Simulation summary

Crystal  Symmetry  System  Functional  Remark  Result
gaseous InMe(nPr)  -  name: methyl(propyl)indium  G0W0@ωB97X-D3(BJ)//ωB97X-D3(BJ)  not checked against measurements  binding energy of occupied level 7 (counted from the highest, with levels of like energy grouped) 12.4 eV; binding energy of occupied level 8 (counted from the highest, with levels of like energy grouped) 12.9 eV; binding energy of occupied level 9 (counted from the highest, with levels of like energy grouped) 13.6 eV; binding energy of occupied level 10 (counted from the highest, with levels of like energy grouped) 13.8 eV; binding energy of occupied level 11 (counted from the highest, with levels of like energy grouped) 15.1 eV; binding energy of occupied level 12 (counted from the highest, with levels of like energy grouped) 15.6 eV
reaction HN(CH3)2* → N(CH3)2* + H* on Al-terminated γ-TiAl(110) precovered with 8.8 C per nm²  -  in-plane cell area 1.37 nm²  RPBE//rev-vdW-DF2  the layer has a lower arrangement that the search missed; the surface itself rearranges; counts from the reactant's rearranged layer; may include a further rebuilding of the surface; the layer is metastable; any barrier to entering the layer is left out  energy of the transition state relative to the gas-phase reactant -0.50 eV
amorphous 1:3:6 indium-gallium-zinc oxide  -  O atom (bonded to 1 Ga and 3 Zn; 3.18 Å from the defect) at an O vacancy holding one H (charge -1; as H on metal; the missing O was bonded to 1 Ga and 3 Zn; nearest metals Zn at 1.9 Å, Zn at 2.0 Å, Ga at 2.1 Å, Zn at 2.7 Å and Ga at 2.8 Å)  DFT (r2SCAN)  such values missed their lab check; a learned potential made the glass; metals trap two of the electrons, and in HSE06 such forms are almost never as stable as charge +1; the sign means little, as η is near 1  quadrupole coupling C_Q of ¹⁷O 2.59 MHz; field-gradient asymmetry η 0.93
bare β-Ga₂O₃(010)  -  ordered monolayer of the carboxylic acid C9H18O2 (R-COOH → RCOO* + H*, R = octyl, H* on a surface anion), 4.37 × 10¹⁴ molecules/cm², 3 per cell  r2SCAN+rVV10 on rev-vdW-DF2 geometries  not checked against measurements; the uncoated surface has a lower, rebuilt form  reaction energy per molecule (from the uncoated surface and the gas, negative if favourable) -3.23 eV
polar orthorhombic (Pca21) HfO2 with Y on 3.12% of the cation sites and P on 3.12% of the cation sites  -  stress-free, one quasi-random Hf30YPO64 cell, uniform polarization reversal through the tetragonal structure  DFT (PBEsol)  not checked against measurements; probably an upper bound  switching barrier 26.7 meV per formula unit
bare (110) face of GaP  -  reaction NH3(g) → NH2* + H* (dissociative adsorption; NH2 goes to the Ga atom and H to the P atom) at two bonded surface atoms (bare Ga and bare P), in-plane supercell area of 1.25 nm²  HSE06-D3(BJ)//r2SCAN+rVV10  its k-points omit Γ, so the gap may be too wide  calculated gap of the thin slab with its surface states (before the step) 2.34 eV; highest occupied level of the slab (before the step, relative to vacuum) -6.03 eV; lowest unoccupied level of the slab (before the step, relative to vacuum) -3.69 eV; calculated gap of the thin slab with its surface states (at the transition state) 2.39 eV; calculated gap of the thin slab with its surface states (with the products adsorbed) 2.39 eV
tetragonal MgSe₂Zn  P-4m2, #115  niobium atom occupying a magnesium lattice site, ordered phase of the alloy  hybrid DFT (HSE06)  -  emission width at 300 K (electron capture at charge +2) 0.36 eV
baddeleyite-type hafnium oxide  -  complex of a zirconium atom occupying a hafnium lattice site and an indium atom occupying a hafnium lattice site, charge state +1, total spin 1, approximate point group C1  PBEsol on HSE06 geometries  -  net spin on all the Hf atoms -0.05 electrons; net spin on all the In atoms 0.00 electrons; net spin on all the O atoms 2.07 electrons; net spin on all the Zr atoms -0.01 electrons
α-Ga2O3 (R-3c) with Ge on 3.12% of the Ga sites (1.3×10²¹ cm⁻³)  -  periodic array of neutral dopants, at the undoped r2SCAN lattice, no spin-orbit coupling  TASK on r2SCAN geometries  the same calculation in HSE06 missed its lab check  optical effective mass (undoped host with as many electrons in rigid bands) 0.447 m_e; unscreened plasma energy (undoped host with as many electrons in rigid bands) 2.00 eV
aqueous cleavage of the Ge-Si bond of Ge(OH)2-Si on an edge of a ten-atom cage cut from silicon and capped with H, as on a (100) face, with Si elsewhere (a cluster model of SiGe) by HF2⁻  -  1 M etchant, 3 more waters treated explicitly, associative channel  ωB97M-V/SMD//B3LYP-D4  this method missed its lab check; ωB97M-V's barriers for Ge and SiGe are far above those from measured etch rates  Gibbs energy barrier at 25 °C (largest rise from the reactants or any minimum reached first) 122.3 kJ/mol; log10 of the Eyring rate per bond in s⁻¹ (25 °C, 1 mol/L of etchant) -8.6; log10 of the second-order Eyring rate constant per bond in L mol⁻¹ s⁻¹ (25 °C, dilute limit) -8.6
amorphous 1:1:2 indium-gallium-zinc oxide  -  O atom (bonded to 2 In and 1 Ga; to 2 In, 1 Ga and 1 Zn without the defect; 3.42 Å from the defect) at interstitial H (charge -1; as a hydroxyl; nearest metals Ga at 2.3 Å, Zn at 2.5 Å, Ga at 2.5 Å, Ga at 2.8 Å and Zn at 3.0 Å)  DFT (r2SCAN)  not checked against measurements; a learned potential made the glass; metals trap two of the electrons, and in HSE06 such forms are almost never as stable as charge +1; includes a lasting rearrangement of the glass; without the cell's charged background, about 0.2 eV higher per unit of positive charge; with the core hole its sign may differ  initial-state O 1s binding-energy shift (relative to its element's mean in the defect-free film) -0.06 eV; initial-state O 1s binding-energy shift (relative to the same atom without the defect) -0.94 eV
polar o-HfO₂ with 6.25% of the cations replaced by Sc and 1.56% of the O sites left vacant as compensation  -  Hf₃₀Sc₂O₆₃ SQS supercell, one configuration, matched to the polar phase's (001) plane at +2% biaxial strain, own lowest-energy orientation  r2SCAN+rVV10  -  volume per cation site 33.83 Å³; mean in-plane stress (positive if tensile) 6.1 GPa
CH₃C(CH₃)NC(CH₂)NCH(CH₂)CH₂ on (010)-oriented NiSi with a mixed Ni/Si terminating layer (crystal axes chosen so that b < a < c)  -  -  rev-vdW-DF2  -  shortest bond from adsorbate C to surface Ni 2.02 Å; shortest bond from adsorbate N to surface Si 1.75 Å; shortest bond from adsorbate C to surface Si 1.94 Å; longest C-C bond length within the adsorbate 1.55 Å; longest C-N bond length within the adsorbate 1.50 Å
TiN/Al₀.₆₇Sc₀.₃₃N/TiN stack in short circuit ((0001)-oriented wurtzite film, Ti-terminated (111) electrodes)  -  8 cation planes thick, ordered alloy with zigzag chains of the rarer cation, rock-salt TiN strained to fit the film, single domain, with Ga in place of all the outermost cations at its top interface, polarized away from the top interface, planes counted from the interface that the polarization points away from  r2SCAN+rVV10  not checked against measurements; the electrode is strained by up to 5.6%; an interface reacted  mean cation Bader charge in cation plane 1 1.21 e; mean cation Bader charge in cation plane 2 2.23 e; mean cation Bader charge in cation plane 3 2.24 e; mean cation Bader charge in cation plane 4 2.24 e; mean cation Bader charge in cation plane 5 2.24 e; mean cation Bader charge in cation plane 6 2.24 e
tetragonal P42/nmc ZrO₂ co-doped with Sc on 3.12% of cation sites and H on 1.56% of anion sites  -  no applied stress, one SQS realization with cell contents Zr₃₁ScO₆₃H  DFT (r2SCAN)  the same calculation in r2SCAN+rVV10 missed its lab check  energy relative to the polar Pca21 phase 31.0 meV per formula unit
gaseous AlMe2Br  -  name: bromodimethylaluminium  binary-encounter-Bethe (BEB) theory on G0W0 levels//ωB97X-D3(BJ)  not checked against measurements  electron-impact ionization rate coefficient (Maxwellian electrons, kT = 2 eV) 3.7e-16 m³/s; electron-impact ionization rate coefficient (Maxwellian electrons, kT = 3 eV) 3.2e-15 m³/s; electron-impact ionization rate coefficient (Maxwellian electrons, kT = 5 eV) 2.1e-14 m³/s; electron-impact ionization rate coefficient (Maxwellian electrons, kT = 10 eV) 1.1e-13 m³/s
clean Si₀.₅Ge₀.₅(100)-p(2×2) with buckled dimers  -  Hf atom (bonded to 4 Cl, and to 2 Ge of the surface) of intact adsorbed HfCl4, areal coverage of 0.82 per square nanometer  r2SCAN on r2SCAN+rVV10 geometries  one random arrangement of the alloy  Bader charge of Hf (ground state) 2.23 e
wurtzite AlN  P63mc  Sc on Al's site next to interstitial N, charge +1, spin 1, about Cs symmetry, nucleus: Sc with 6 N at 2.02 to 2.55 Å, part of the defect, 2.14 Å from the atom with the most spin  r2SCAN on HSE06 geometries  -  net spin on the atom (in its Voronoi cell) 0.060 electrons
GaP (F-43m) with Si on 3.12% of the P sites (7.7×10²⁰ cm⁻³)  -  periodic array of neutral dopants, at the undoped r2SCAN lattice, no spin-orbit coupling  DFT (r2SCAN)  not checked against measurements  shift of the valence band edge on doping (aligned at the host's cores) 0.162 eV; spectral weight kept by the valence band edge 90 %; share of the valence band edge on Si 5.6 %; shift of the conduction band edge on doping (aligned at the host's cores) 0.042 eV; spectral weight kept by the conduction band edge 99 %; share of the conduction band edge on Si 0.6 %
S-doped wurtzite ZnO (2.08% anion substitution)  -  Zn₄₈O₄₇S cell at zero stress, most favorable ferroelectric switching path found without constraints in 48 formula units  HSE06 on r2SCAN+rVV10 geometries  -  calculated band gap (at the transition state) 2.5 eV
(100) facet of LiF  -  ligand transfer F* + Si(CH3)3(OCH3) → OCH3* + SiF(CH3)3, which hands OCH3 to a top Li atom (originally bonded to 5 F), surface area of 1.18 nm² per cell  rev-vdW-DF2//r2SCAN+rVV10  not checked against measurements; a surface atom is also pulled from its site  reaction energy (from the separated reactants to the adsorbed products, before desorption) 1.48 eV
amorphous 1:4:1 indium-gallium-zinc oxide  -  O atom (bonded to 1 In and 3 Ga; to 1 In and 2 Ga without the defect; 3.44 Å from the defect) at an O vacancy (charge 0; the missing O was bonded to 2 Ga; nearest metals Ga at 1.7 Å, Ga at 1.7 Å, Zn at 2.7 Å, Ga at 2.9 Å and Zn at 3.1 Å)  LAK on r2SCAN geometries  such values missed their lab check; a learned potential made the glass  quadrupole coupling C_Q of ¹⁷O 2.18 MHz
In-Ga-O in the amorphous phase (In:Ga at. ratio 3:1)  -  Ga atom (neighbours O at 1.84, 1.89, 1.96 and 2.04 Å; H at 1.69 Å; nearest metal In at 3.15 Å; 1.69 Å from the defect) at interstitial H (charge -1; as H on metal; nearest metals Ga at 1.7 Å, In at 2.0 Å, Ga at 2.6 Å, In at 3.6 Å and Ga at 3.7 Å)  HSE06 ΔSCF on r2SCAN geometries  not checked against measurements; a learned potential made the glass; usually not the lowest form at this charge; without the cell's charged background, about 0.2 eV higher per unit of positive charge  core-level Ga 2p binding-energy shift (relative to its element's mean in the defect-free film) -0.37 eV
Cl on O's site in amorphous In-Zn oxide (In:Zn = 5:1)  -  -  DFT (r2SCAN)  a learned potential made the glass; not checked against measurements; a lower hop is often missed; one hop doesn't show how mobile it is  standard deviation over sites of the lowest single-hop barrier (charge +1, Cl moves to another place) 0.70 eV
amorphous-state ZrF₄  -  reaction Zr(CO)* + 4 F* → Zr vacancy + ZrF4(CO)(g) at a top Zr atom (originally bonded to 6 F), surface area of 1.39 nm² per cell  rev-vdW-DF2//r2SCAN+rVV10  not checked against measurements; one site of one small amorphous model  desorption energy of the etch product 2.37 eV
fluorine incorporated in place of oxygen in an amorphous oxide of In, Ga and Zn in the atomic ratio 1:2:1  -  site-averaged value  HISS  a learned potential made the glass; not checked against measurements; the sites that gave a value needn't be typical  Fermi level, counted upwards from the conduction band minimum, at which the ion takes two electrons and parts into a neutral O vacancy and a distant ion (charge +1) 0.22 eV
F-covered Ge(001)-2×1  -  reaction H(g) + F* → HF(g) (abstraction by a radical) at a surface Ge atom, 2.56 nm² cell  r2SCAN+rVV10  not checked against measurements  reaction energy (from the separated reactants to the separated products) -1.33 eV
In-Ga-O in the amorphous phase (In:Ga at. ratio 1:2)  -  Ga atom (neighbours O at 1.84, 1.92, 1.96 and 2.21 Å; H at 1.58 Å; nearest metal Ga at 3.14 Å; 1.58 Å from the defect) at an O vacancy holding two H (charge 0; as two H on metals; the missing O was bonded to 2 In and 1 Ga; nearest metals Ga at 1.9 Å, Ga at 2.7 Å, In at 2.9 Å, Ga at 3.2 Å and In at 3.3 Å)  DFT (r2SCAN)  such values missed their lab check; a learned potential made the glass  quadrupole coupling C_Q of ⁷¹Ga -25.4 MHz; field-gradient asymmetry η 0.35
uncovered (111) face of CoSi₂ with a terminal silicon–cobalt–silicon trilayer  -  Cl atom (bonded to Sn; one of 2 alike) of intact adsorbed SnCl4, areal coverage of 0.91 per square nanometer  r2SCAN+rVV10  partly dissociated, with a bond stretched by over 18%; at best metastable, as a reacted form is lower  bond length Cl-Sn 2.35 Å; height above the adsorbate-free surface's top heavy atom 3.6 Å
an O vacancy near the interface of SiO2 on Ge(001)  -  0.4 Å into the Ge from interface 2, at a site bonded to 2 Ge, Fermi level at the VBM of Ge, against O2 molecules  HISS  one site in one model; not checked against measurements  formation energy (charge 0) 2.97 eV; formation energy (charge -1) 5.13 eV; formation energy (charge -2) 5.89 eV
tetragonal zirconium silicate  I4₁/amd, #141  Nᵢ diffusion, path: the lowest for long-range travel, charge +3  DFT (PBEsol)  not checked against measurements  lowest principal value of the saddle's elastic dipole less the ground state's orientation average (positive if it expands the crystal) -2.1 eV; middle principal value of the saddle's elastic dipole less the ground state's orientation average (positive if it expands the crystal) 3.7 eV; highest principal value of the saddle's elastic dipole less the ground state's orientation average (positive if it expands the crystal) 7.4 eV
hexagonal tantalum nitride  P-62m, #189  one B atom captured by the N monovacancy  PBEsol on rescaled r2SCAN geometries  not checked against measurements  log10 of the vacancies per host atom needed to trap half of the B (100 °C) -60.0; log10 of the vacancies per host atom needed to trap half of the B (400 °C) -33.0; log10 of the vacancies per host atom needed to trap half of the B (800 °C) -20.5